formula & theory & remark & result & experiment \\
\hline
InP(100) on a MgGeAs$_{2}$(001) substrate & HSE06 & not checked against measurements & valence band offset ΔE$_{v}$ (positive if lower in MgGeAs$_{2}$) -0.20 eV; conduction band offset ΔE$_{c}$ (positive if lower in MgGeAs$_{2}$) -0.33 eV & - \\
BeO(0001)A on an YScO$_{3}$(110) substrate & r2SCAN+rVV10 with HSE06 band edges & - & valence band offset ΔE$_{v}$ (positive if lower in YScO$_{3}$) -0.77 eV; conduction band offset ΔE$_{c}$ (positive if lower in YScO$_{3}$) 2.53 eV & - \\
BiPO$_{4}$(10$\bar{1}$0) on a Ca$_{4}$Sb$_{2}$O(001) substrate & r2SCAN+rVV10 with HSE06 band edges & - & valence band offset ΔE$_{v}$ (positive if lower in Ca$_{4}$Sb$_{2}$O) -3.54 eV; conduction band offset ΔE$_{c}$ (positive if lower in Ca$_{4}$Sb$_{2}$O) 0.00 eV & - \\
BaSi$_{2}$O$_{5}$(100) on a PbI$_{2}$(0001) [4H polytype] substrate & r2SCAN+rVV10 with HSE06 band edges & this method missed its lab check & valence band offset ΔE$_{v}$ (positive if lower in PbI$_{2}$) -0.03 eV; conduction band offset ΔE$_{c}$ (positive if lower in PbI$_{2}$) 4.60 eV & - \\
Cu$_{2}$ZnSnS$_{4}$(100) on an AlGaAs$_{2}$(001) [zincblende (100)] substrate & r2SCAN+rVV10 with HSE06 band edges & - & valence band offset ΔE$_{v}$ (positive if lower in AlGaAs$_{2}$) 0.04 eV; conduction band offset ΔE$_{c}$ (positive if lower in AlGaAs$_{2}$) -0.38 eV & - \\
Cmc21 Bi2SiO5(110) on Pnnm PtO2(010) & r2SCAN+rVV10 with HSE06 band edges & this method missed its lab check & valence band offset ΔE$_{v}$ (positive if lower in PtO$_{2}$) -0.03 eV; conduction band offset ΔE$_{c}$ (positive if lower in PtO$_{2}$) 1.56 eV & - \\
Si(111) on a Ge(111) substrate & r2SCAN+rVV10 with HSE06 band edges & - & valence band offset ΔE$_{v}$ (positive if lower in Ge) -0.96 eV; conduction band offset ΔE$_{c}$ (positive if lower in Ge) -0.52 eV & the interface of Ge with Si: valence band offset 0.17 eV (in size, disordered overlayer deposited at room temperature, same for both growth sequences); the interface of Si with Ge: conduction band offset 0.05 eV (in size, (001) face, Ge deposited by CVD on (001) Si, probably not pseudomorphic, reverse-bias capacitance) \\
Bi$_{2}$GeTe$_{4}$(0001) on a Cu$_{3}$PSe$_{4}$(010) substrate & r2SCAN+rVV10 with HSE06 band edges & this method missed its lab check & valence band offset ΔE$_{v}$ (positive if lower in Cu$_{3}$PSe$_{4}$) 0.15 eV; conduction band offset ΔE$_{c}$ (positive if lower in Cu$_{3}$PSe$_{4}$) -0.81 eV & - \\
tetragonal PbTiO$_{3}$(100) on a BiI$_{3}$(01$\bar{1}$2) substrate & r2SCAN+rVV10 with HSE06 band edges & this method missed its lab check & valence band offset ΔE$_{v}$ (positive if lower in BiI$_{3}$) 0.09 eV; conduction band offset ΔE$_{c}$ (positive if lower in BiI$_{3}$) 1.13 eV & - \\
GeSb$_{2}$Te$_{4}$(0001) on a SnSe(010) (Cmcm) substrate & r2SCAN+rVV10 with HSE06 band edges & this method missed its lab check & valence band offset ΔE$_{v}$ (positive if lower in SnSe) -0.03 eV; conduction band offset ΔE$_{c}$ (positive if lower in SnSe) -0.39 eV & - \\
Bi$_{2}$Te$_{3}$(0001) on a ThO$_{2}$(111) substrate & r2SCAN+rVV10 with HSE06 band edges & - & valence band offset ΔE$_{v}$ (positive if lower in ThO$_{2}$) 1.59 eV; conduction band offset ΔE$_{c}$ (positive if lower in ThO$_{2}$) -4.35 eV & - \\
RbI(100) on a Bi$_{2}$Te$_{3}$(0001) substrate & r2SCAN+rVV10 with HSE06 band edges & - & valence band offset ΔE$_{v}$ (positive if lower in Bi$_{2}$Te$_{3}$) -0.87 eV; conduction band offset ΔE$_{c}$ (positive if lower in Bi$_{2}$Te$_{3}$) 3.66 eV & - \\